DFT results

monoclinic HfO₂, scandium substituting for hafnium adjacent to an interstitial fluorine atom by PBE0 (remark: Sc_Hf–F_i can rearrange into a lower defect; F_i can rearrange into a lower defect) => binding energy of the complex (Sc_{Hf} (q = -1) + Fᵢ (q = -1) -> (Sc_{Hf}-Fᵢ) (q = -2), positive if bound) -0.12 eV
MnRhGe (Ima2), (011) surface, terminated by Ge over Mn₂Rh₂, Ge, 2 Rh, 2 Ge, Mn and Mn by r²SCAN => work function Φ 4.46 eV